Computed values

When Mo₃₆N₁₉ (Cm) is calculated with DFT-r2SCAN, the magnetic moment is 0.00 μB per atom.
We ran DFT-r2SCAN on Zr2Al5Ge (Cmmm) and found that its magnetic moment is 0.00 μB per atom.
When CsTa₂Se₄ (Pmm2) is calculated with DFT-r2SCAN, the magnetic moment is 0.00 μB per atom.
When Ta₂WO₃ (P4/mmm) is calculated with DFT-r2SCAN, the magnetic moment is 0.00 μB per atom.
We ran DFT-r2SCAN on Nb₂Ni₅Pd (P2₁/m) and found that its magnetic moment is 0.00 μB per atom.
We ran r²SCAN+rVV10 on Y₄GeSe₈ (F4̄3m) and found that its magnetic moment is 0.00 μB per atom.
When Cu₄O₄N (P1̄) is calculated with r²SCAN+U+rVV10, the magnetic moment is 0.00 μB per atom.
We ran DFT-r2SCAN on RbGa₂TiSbO₈ (P4₂/m) and found that its magnetic moment is 0.00 μB per atom.
We ran DFT-r2SCAN on Ti4Hg2Zn3 (I4/mmm) (remark: the magnetic order is undecided) and found that its magnetic moment is 0.00 μB per atom.
We ran DFT-r2SCAN on RbFe₁₂Co₁₄Ga₄ (P3m1) (remark: the magnetic order is undecided) and found that its magnetic moment is 1.93 μB per atom.
When GaNb3O6 (P6322) is calculated with DFT-r2SCAN, the magnetic moment is 0.00 μB per atom.
We ran DFT-HSE06 on Mn2TiO5 (Cmc21) and found that its magnetic moment is 0.00 μB per atom.
When lanthanum arsenate (I4₁/amd) is calculated with DFT-r2SCAN, the magnetic moment is 0.00 μB per atom.
When calcium thiosilicate (Fd3̄m) is calculated with DFT-r2SCAN, the magnetic moment is 0.00 μB per atom.
We ran DFT-r2SCAN on PtP2 (Pnnm) and found that its magnetic moment is 0.00 μB per atom.
We ran DFT-r2SCAN on YNi₃Rh₃As₄ (P6̄m2) and found that its magnetic moment is 0.00 μB per atom.